First-principles data

Formula, Space group, Case, Theory, γ_surf [J/m2]
Pd2Au3Ag (010) surface, C2/m, 12.8 Å thick layer, GGA-PBEsol, 1.56